Calculated properties

r²SCAN+rVV10 run on Cu2Ga2STe3 [No. 5] finished: theoretical energy gap = 0.81 eV